{"formula": "hexagonal Y₄GeN₃", "sg": "No. 194", "case": "(213̄0)-oriented surface, terminated by Ge (out of Y₂GeN₂), with 2 Y (out of Y₄N₂), 2 N (out of Y₂GeN₂), Y₂Ge (out of Y₂GeN₂), Y₂N₂ (out of Y₄N₂), Y₂N₂ (out of Y₂GeN₂) and Y₂GeN₂ beneath", "xc": "DFT-r2SCAN", "specific surface energy [J/m^2]": 1.5}
{"formula": "HgZn3S4", "sg": "Pmn21", "case": "(110) surface, ending in S over Zn and S, from the bulk band edges", "xc": "DFT-HSE06", "EA [eV]": 4.1}
{"formula": "Hf3GeO8", "sg": "P-43m", "case": "Ge on Hf's site", "xc": "r2SCAN with HSE06 band edges", "zero-phonon line for hole capture in charge state -2 [eV]": 3.46, "structural relaxation energy after a defect of charge -2 captures a hole [eV]": 1.27, "mean energy of the phonons coupled to hole capture by a centre of charge -2 [meV]": 52, "lower bound on the Huang–Rhys factor S for hole capture in charge state -2": 24.3, "classical nonradiative hole-trapping barrier (defect charge -2 before capture) [eV]": 0.95, "PL band maximum ħω_max for radiative capture of a VBM hole in charge state -2 [eV]": 2.19}
{"formula": "tetragonal ordered Zr₂Ge₀.₅Si₀.₅", "sg": "No. 124", "case": "(100)-oriented surface, terminated by half a plane of Ge, with Zr beneath", "xc": "DFT-r2SCAN", "specific surface energy [J/m^2]": 2.3}